Calculated properties

formula, symmetry, method, result
C2H6Mg, "P21/c, No. 14", r2SCAN+SOC, calculated band gap 4.14 eV
MoReS4, "Pmmn, No. 59", HSE06+D3(BJ), density of states within about 0.4 eV of the Fermi level 0.299 states/eV per atom